DFT-HSE06 predicts that $\mathrm{Ca_{Al}}$–$\mathrm{Li_{Al}}$ in aluminum nitride (AlN) (charge -2, spin 1/2, about Cs symmetry, nucleus: Al with 4 N at 1.83 to 1.90 Å, 1.83 Å from the atom with the most spin, mean of 2 alike) has an e²qQ/h of ²⁷Al of -4.36 MHz, a nuclear quadrupole coupling asymmetry η of 0.86, a Voronoi spin population of the atom of 0.000 electrons, a net s-electron spin within the atom's projector augmented-wave sphere of -0.003 electrons, a p-orbital spin population in the atom's PAW sphere of -0.006 electrons and a N$_{d}$↑ − N$_{d}$↓ in the atom's PAW sphere of 0.005 electrons. PBEsol on HSE06 geometries gives $\mathrm{Mg_{Al}}$–$\mathrm{Si_{Al}}$ in θ-aluminum oxide (charge -1, spin 1/2, on the Al site with 4 O at a mean 1.77 Å and the Al site with 6 O at a mean 1.93 Å, about C1 symmetry, nucleus: Al with 6 O at 1.86 to 2.00 Å, 3.27 Å from the atom with the most spin) (remark: this charge is never the stable one) an e²qQ/h of ²⁷Al of 2.83 MHz and a Voronoi spin population of the atom of 0.012 electrons. DFT-HSE06 gives $\mathrm{Al_{Mg}}$–$\mathrm{N_{O}}$ in magnesia (MgO) (charge +1, spin 1/2, about C2v symmetry, nucleus: Al with 5 O at 1.95 to 1.99 Å and 1 N at 1.98 Å, part of the defect, 1.98 Å from the atom with the most spin) an e²qQ/h of ²⁷Al of -5.65 MHz, a nuclear quadrupole coupling asymmetry η of 0.01, a Voronoi spin population of the atom of -0.005 electrons, a net s-electron spin within the atom's projector augmented-wave sphere of -0.003 electrons and a p-orbital spin population in the atom's PAW sphere of -0.005 electrons. DFT-HSE06 gives $\mathrm{Al_{Ga}}$–$\mathrm{Ca_{Ga}}$ in gallium(III) nitride (GaN) (charge +1, spin 1, about C1 symmetry, nucleus: Al with 4 N at 1.85 to 1.91 Å, part of the defect, 4.0 Å from the atom with the most spin) an e²qQ/h of ²⁷Al of 3.27 MHz, a nuclear quadrupole coupling asymmetry η of 0.79 and a Voronoi spin population of the atom of -0.001 electrons. DFT-HSE06 predicts that $\mathrm{Al_{Si}}$–$\mathrm{Ga_{Si}}$ in α-quartz silicon dioxide (space group P3$_{2}$21) (charge -1, spin 1/2, about C1 symmetry, nucleus: Al with 4 O at 1.70 to 1.82 Å, part of the defect, 1.82 Å from the atom with the most spin) has an e²qQ/h of ²⁷Al of 11.9 MHz, a nuclear quadrupole coupling asymmetry η of 0.29, a Voronoi spin population of the atom of -0.006 electrons, a net s-electron spin within the atom's projector augmented-wave sphere of -0.003 electrons, a p-orbital spin population in the atom's PAW sphere of -0.006 electrons and a N$_{d}$↑ − N$_{d}$↓ in the atom's PAW sphere of -0.001 electrons.